Simulation summary

| compound | case | theory | remark | total energy relative to the ferroelectric orthorhombic phase (Pca21) [meV per formula unit] |
|---|---|---|---|---|
| P42/nmc-phase ZrO$_2$ with 6.25% Y and 6.25% Ga cation substitution, compensated by vacancies on 3.12% of the O sites | unstressed, disorder represented by a single Zr$_{28}$Y$_2$Ga$_2$O$_{62}$ quasirandom cell | PBEsol | the same calculation in r2SCAN+rVV10 missed its lab check | -29.5 |
| HfO$_2$ + 3.12 at.% Cd (cation basis), orthorhombic Pbca, antipolar, with 1.56% of O sites empty to balance the dopant charge | unstressed, disorder represented by a single Hf$_{31}$CdO$_{63}$ quasirandom cell | LDA | not checked against measurements | -16.3 |
| Hf$_{0.5}$Zr$_{0.5}$O$_2$ in the antipolar Pbca phase with V substituting on 12.5% of cation sites and cation vacancies on 3.12% of cation sites compensating the charge | unstressed, disorder represented by a single Zr$_{14}$Hf$_{13}$V$_4$O$_{64}$ quasirandom cell | HSE06 on r²SCAN+rVV10 geometries | not checked against measurements | 50.1 |
| Ge-doped tetragonal ZrO$_2$ (P42/nmc) with 6.25% of the cation sites substituted | unstressed, disorder represented by a single Zr$_{30}$Ge$_2$O$_{64}$ quasirandom cell | LDA | the same calculation in r2SCAN+rVV10 missed its lab check | -33.2 |
| monoclinic polymorph of HfO$_2$ (P21/c) with 25% overall cation-site Zr occupancy built up by filling adjacent cation layers in turn parallel to the bc plane of the polar phase | no applied stress or strain, modeled with a Hf$_{24}$Zr$_8$O$_{64}$ cell | r2SCAN | not checked against measurements | -58.7 |
| monoclinic (P21/c) HfO2 with Pb on 9.38% of the cation sites and compensating vacancies on 4.69% of the O sites | stress-free, one quasi-random Hf29Pb3O61 cell | r²SCAN+rVV10 | not checked against measurements | -6.2 |
| antipolar orthorhombic (Pbca) ZrO2 with Sr on 6.25% of the cation sites and compensating vacancies on 3.12% of the O sites | stress-free, one quasi-random Zr30Sr2O62 cell | HSE06 on r²SCAN+rVV10 geometries | not checked against measurements | -19.1 |
| (Sc, Ta)-codoped t-ZrO$_2$ (P42/nmc) with dopants on 12.5% and 12.5% of cation sites, respectively | unstressed, disorder represented by a single Zr$_{24}$Sc$_4$Ta$_4$O$_{64}$ quasirandom cell | HSE06 on r²SCAN+rVV10 geometries | the same calculation in r2SCAN+rVV10 missed its lab check | 35.4 |
| HfO$_2$:Gd,Ti (P21/c monoclinic), Gd on 12.5% and Ti on 6.25% of cation sites, compensating vacancies on 3.12% of O sites | unstressed, disorder represented by a single Hf$_{26}$Gd$_4$Ti$_2$O$_{62}$ quasirandom cell | PBEsol | not checked against measurements; the polar phase is strongly distorted | -30.7 |
| t-ZrO$_2$:Nd (P42/nmc) with 6.25% Nd on the cation sublattice and 1.56% charge-compensating V_O on the O sublattice | unstressed, disorder represented by a single Zr$_{30}$Nd$_2$O$_{63}$ quasirandom cell | LDA | the same calculation in r2SCAN+rVV10 missed its lab check | -21.0 |
| 3.12 cat.% Si-doped tetragonal Hf$_{0.5}$Zr$_{0.5}$O$_2$ (P42/nmc) with 1.56% uncompensated O vacancies per O site | unstressed, disorder represented by a single Zr$_{16}$Hf$_{15}$SiO$_{63}$ quasirandom cell | r²SCAN+rVV10 | this method missed its lab check | 9.1 |
| monoclinic (P21/c) HfO2 with Er on 12.5% of the cation sites and compensating vacancies on 3.12% of the O sites | stress-free, one quasi-random Hf28Er4O62 cell | HSE06 on r²SCAN+rVV10 geometries | not checked against measurements | -44.2 |
| O-deficient, N-doped monoclinic HfO$_2$ (P21/c), 9.38% of anion sites holding N and 4.69% of O sites empty for charge neutrality | no applied stress or strain, modeled with a Hf$_{32}$O$_{55}$N$_6$ cell | LDA | not checked against measurements | -43.7 |
| t-ZrO$_2$:Sr (P42/nmc) with 3.12% Sr on the cation sublattice and 1.56% charge-compensating V_O on the O sublattice | unstressed, disorder represented by a single Zr$_{31}$SrO$_{63}$ quasirandom cell | PBEsol | the same calculation in r2SCAN+rVV10 missed its lab check | 17.6 |
| t-HfO$_2$:Mg (P42/nmc) with 6.25% Mg on the cation sublattice and 3.12% charge-compensating V_O on the O sublattice | unstressed, disorder represented by a single Hf$_{30}$Mg$_2$O$_{62}$ quasirandom cell | HSE06 on r²SCAN+rVV10 geometries | the same calculation in r2SCAN+rVV10 missed its lab check; the tetragonal cell is distorted, and is tetragonal only on average | 13.2 |
| antipolar orthorhombic (Pbca) ZrO2 with La on 6.25% of the cation sites and compensating vacancies on 1.56% of the O sites, with the dopants filling adjacent cation planes in turn, normal to the polar phase's c axis | no applied stress or strain, modeled with a Zr$_{30}$La$_2$O$_{63}$ cell | HSE06 on r²SCAN+rVV10 geometries | not checked against measurements | -5.1 |
| Ce:HfO$_2$, tetragonal P42/nmc, 6.25% cation-site substitution, dopants ordered into adjacent cation planes in turn perpendicular to the polar-phase b axis | no applied stress or strain, modeled with a Hf$_{30}$Ce$_2$O$_{64}$ cell | PBEsol | the same calculation in r2SCAN+rVV10 missed its lab check | 62.1 |
| antipolar orthorhombic (Pbca) ZrO2 with Cd on 9.38% of the cation sites and compensating vacancies on 4.69% of the O sites | stress-free, one quasi-random Zr29Cd3O61 cell | PBEsol | not checked against measurements; the polar phase is strongly distorted | -24.7 |
| Hf$_{0.5}$Zr$_{0.5}$O$_2$ + 6.25 at.% Sc (cation basis), orthorhombic Pbca, antipolar, with 1.56% of O sites empty to balance the dopant charge | unstressed, disorder represented by a single Hf$_{15}$Zr$_{15}$Sc$_2$O$_{63}$ quasirandom cell | r²SCAN+rVV10 | not checked against measurements | -13.6 |
| yttrium-doped Hf$_{0.5}$Zr$_{0.5}$O$_2$, monoclinic P21/c polymorph, 18.8% cation-site substitution, 4.69% of O sites vacant as compensation | unstressed, disorder represented by a single Hf$_{13}$Zr$_{13}$Y$_6$O$_{61}$ quasirandom cell | LDA | not checked against measurements; the polar phase is strongly distorted; a more distorted form of the stress-free polar phase is lower | -8.2 |
| tetragonal (P42/nmc) Hf0.5Zr0.5O2 with Fe on 6.25% of the cation sites and compensating vacancies on 1.56% of the O sites | stress-free, one quasi-random Hf15Zr15Fe2O63 cell | r2SCAN | the same calculation in r2SCAN+rVV10 missed its lab check | 30.3 |
| HfO$_2$ + 6.25 at.% Ba (cation basis), orthorhombic Pbca, antipolar, with 3.12% of O sites empty to balance the dopant charge | unstressed, disorder represented by a single Hf$_{30}$Ba$_2$O$_{62}$ quasirandom cell | HSE06 on r²SCAN+rVV10 geometries | not checked against measurements | -22.3 |
| P42/nmc-phase ZrO$_2$ with 3.12% La and 3.12% Al cation substitution, compensated by vacancies on 1.56% of the O sites | unstressed, disorder represented by a single Zr$_{30}$LaAlO$_{63}$ quasirandom cell | r2SCAN | the same calculation in r2SCAN+rVV10 missed its lab check | -11.5 |
| antipolar Pbca-ZrO$_2$ with 12.5% of the host cations replaced by lanthanum and 12.5% by niobium | unstressed, disorder represented by a single Zr$_{24}$La$_4$Nb$_4$O$_{64}$ quasirandom cell | HSE06 on r²SCAN+rVV10 geometries | not checked against measurements; the polar phase is strongly distorted | 25.2 |
| tetragonal (P42/nmc) HfO2 with La on 6.25% of the cation sites, Ce on 3.12% of the cation sites and compensating vacancies on 1.56% of the O sites | stress-free, one quasi-random Hf29La2CeO63 cell | r²SCAN+rVV10 | this method missed its lab check; the tetragonal cell is distorted, and is tetragonal only on average | 7.1 |
| tetragonal (P42/nmc) ZrO2 with Y on 12.5% of the cation sites and Mo on 6.25% of the cation sites | stress-free, one quasi-random Zr26Y4Mo2O64 cell | r²SCAN+rVV10 | this method missed its lab check | -30.3 |
| antipolar o-ZrO$_2$ (Pbca) with Si substituted at 3.12% of the cation sites | unstressed, disorder represented by a single Zr$_{31}$SiO$_{64}$ quasirandom cell | HSE06 on r²SCAN+rVV10 geometries | not checked against measurements | 8.9 |
| P42/nmc-phase HfO$_2$ with 6.25% La and 6.25% Sc cation substitution, compensated by vacancies on 3.12% of the O sites | unstressed, disorder represented by a single Hf$_{28}$La$_2$Sc$_2$O$_{62}$ quasirandom cell | r²SCAN+rVV10 | this method missed its lab check; the tetragonal cell is distorted, and is tetragonal only on average | -10.4 |
| antipolar orthorhombic (Pbca) HfO2 with Al on 12.5% of the cation sites and compensating vacancies on 3.12% of the O sites, with the dopants filling adjacent cation planes in turn, normal to the polar phase's a axis | stress-free, Hf28Al4O62 cell | LDA | not checked against measurements | 0.6 |
| tetragonal (P42/nmc) ZrO2 with Y on 3.12% of the cation sites, Ga on 3.12% of the cation sites and compensating vacancies on 1.56% of the O sites | stress-free, one quasi-random Zr30YGaO63 cell | HSE06 on r²SCAN+rVV10 geometries | the same calculation in r2SCAN+rVV10 missed its lab check | -0.3 |
| non-polar orthorhombic (Pbcn) HfO2 with Ce on 3.12% of the cation sites | stress-free, one quasi-random Hf31CeO64 cell | r2SCAN | not checked against measurements | 21.7 |
| (La, Mo)-codoped t-HfO$_2$ (P42/nmc) with dopants on 6.25% and 3.12% of cation sites, respectively | unstressed, disorder represented by a single Hf$_{29}$La$_2$MoO$_{64}$ quasirandom cell | r²SCAN+rVV10 | this method missed its lab check; the tetragonal cell is distorted, and is tetragonal only on average | 29.0 |